Q: What does DFT-r2SCAN give for the neutral Tl_{i} defect in GdTlS2 (space group R-3m) (28-atom simulation cell)?
A: The net spin moment of the cell is 48 μB and the largest spin moment on one atom is 6.982 μB.

Q: What does r2SCAN+rVV10 give for N substituting for Se (site 5 of 7) in W3ReSSe7 (space group Pm) (7.14% N) (remark: doubtful)?
A: The net spin moment of the cell is 0.376 μB.

Task: estimate the DFT-r2SCAN result for a neutral Ga vacancy (site 1 of 4) in Ga3As2Sb (space group R3) (24-atom cell) (remark: doubtful).
Answer: net spin moment of the cell 0.260 μB and largest spin moment on one atom 0.052 μB

Q: What does DFT-PBEsol give for the neutral V_{Fe} defect in RbFeSe2 (space group C2/c) (32-atom simulation cell)?
A: The net spin moment of the cell is 2 μB and the largest spin moment on one atom is 2.761 μB.